Computed values

Calculations on orthorhombic NbO₄W [Cmmm, No. 65] with DFT (PBEsol) yield a cell length a of 6.969 Å, a unit-cell parameter b of 7.029 Å, a unit-cell parameter c of 2.762 Å, a density ρ of 8.366 g/cm3, an average nearest-neighbor distance ⟨d_NN⟩ of 1.989 Å and a minimum first-shell coordination distance d_min of O of 1.953 Å.
With PBE+U, we obtain for hexagonal GaGdGe₅Mn₆ [P6mm, No. 183] a largest on-site spin moment of 7.030 Bohr magnetons.
Calculations on rhombohedral Sb₃ScSeTe₂ [R3m, No. 160] with vdW-DF-C09 (remark: doubtful) yield an electronic density of states near the Fermi level (within about 0.2 eV) of 0.156 states/eV per atom.
As measured, unstrained NaSbTe2 (cubic, Fm-3m) has a density of 5.24 g/cm³ (X-ray density, metastable, quenched). With DFT (PBEsol), we obtain for rhombohedral NaSbTe₂ [R3̄m, No. 166] (+1.2% uniaxial strain along [0001]) a cell length a of 4.344 Å, a unit-cell parameter c of 22.80 Å, a density ρ of 5.346 g/cm3, an average nearest-neighbor distance ⟨d_NN⟩ of 3.104 Å, a minimum first-shell coordination distance d_min of Sb of 3.059 Å and a maximum first-shell bond length around antimony of 3.059 Å.
With hybrid DFT (HSE06), we obtain for InScAl2O6 [I-42m] a computed min. direct gap of 3.180 eV.
With DFT (PBEsol), we obtain for hexagonal trilithium phosphide (+3% biaxial strain in the (0001) plane, other dimensions held) an average nearest-neighbor distance ⟨d_NN⟩ of 2.513 Å, a minimum first-shell coordination distance d_min of P of 2.513 Å and a maximum first-shell bond length around phosphorus of 2.816 Å.
Calculations on rhombohedral CrN₂Nb [R3̄m, No. 166] (at 5 GPa) with SevenNet-l3i5 (machine-learned potential) yield an average volume per atom of 9.5 Å^3/atom.
In the lab, Ta (Im-3m) shows a density of 16.6 g/cm³ (cubic) and a = 3.31 Å (bcc). Calculations on bcc elemental tantalum with DFT (PBE) yield a density ρ of 16.39 g/cm3, an average nearest-neighbor distance ⟨d_NN⟩ of 2.877 Å, a cell length a of 3.322 Å and an average nearest-neighbor distance at the 8-coordinate Ta site of 2.877 Å.